We ran r2SCAN on an excess Ga atom in non-crystalline TaB2 (relaxed from the largest voids, mean over sites) (remark: not checked against measurements; a learned potential made the glass; an estimate, as the glass settled further at some sites) and found that its solution energy relative to bulk Ga is 1.42 eV.